Simulation summary

Ag2 Cs6 O1 (space group P6$_{3}$mc) by r2SCAN → mean atoms-in-molecules (AIM) charge on Cs 0.61 e, mean atoms-in-molecules (AIM) charge on Ag -1.08 e, mean atoms-in-molecules (AIM) charge on O -1.45 e
Ag3 Ba2 Pd1 Sn4 (space group P$\bar{4}$m2) by r2SCAN → mean atoms-in-molecules (AIM) charge on Ba 1.29 e, mean atoms-in-molecules (AIM) charge on Pd -0.73 e, mean atoms-in-molecules (AIM) charge on Ag -0.52 e, mean atoms-in-molecules (AIM) charge on Sn -0.08 e
Hf2Ti3Cu2 (space group R3m) by r2SCAN → mean atoms-in-molecules (AIM) charge on Hf 0.88 e, mean atoms-in-molecules (AIM) charge on Ti 0.38 e, mean atoms-in-molecules (AIM) charge on Cu -1.45 e
Ba2 Mn1 S4 (space group I4/mmm) by r2SCAN+rVV10 → mean atoms-in-molecules (AIM) charge on Ba 1.48 e, mean atoms-in-molecules (AIM) charge on Mn 1.34 e, mean atoms-in-molecules (AIM) charge on S -1.08 e
Cs1 S2 Tb1 (space group P6$_{3}$/mmc) by r2SCAN+rVV10 → mean atoms-in-molecules (AIM) charge on Cs 0.78 e, mean atoms-in-molecules (AIM) charge on Tb 1.97 e, mean atoms-in-molecules (AIM) charge on S -1.37 e
Cu2ZrGa (space group Fm-3m) by r2SCAN → mean atoms-in-molecules (AIM) charge on Cu -0.63 e, mean atoms-in-molecules (AIM) charge on Zr 1.48 e, mean atoms-in-molecules (AIM) charge on Ga -0.22 e
Ag2 Co1 F6 Pd1 (space group P$\bar{1}$) by r2SCAN+U → mean atoms-in-molecules (AIM) charge on Ag 0.77 e, mean atoms-in-molecules (AIM) charge on Co 1.56 e, mean atoms-in-molecules (AIM) charge on Pd 1.11 e, mean atoms-in-molecules (AIM) charge on F -0.70 e
Na4 P2 Se6 (space group Cmce) by r2SCAN+rVV10 → mean atoms-in-molecules (AIM) charge on Na 0.87 e, mean atoms-in-molecules (AIM) charge on P 0.37 e, mean atoms-in-molecules (AIM) charge on Se -0.70 e